{"formula": "Cu", "sg": "Fm-3m", "case": "Al-B pair (Al on Cu's site and interstitial B), 108-site supercell, 3.17 Å apart, sharing 3 host neighbours, B beside 6 Cu", "xc": "RPBE on rescaled r2SCAN geometries", "remark": "not checked against measurements; the lone B has another site of nearly the same energy; may not be converged with the k-mesh", "binding energy (positive for attraction) [eV]": 0.003}